YNi2Cu4, (101) film, about 8 Å thick (on the ordered crystal's own axes), with Au for the outermost Cu; rev-vdW-DF2; N(E) within ~0.2 eV of EF: 0.647 states/eV per atom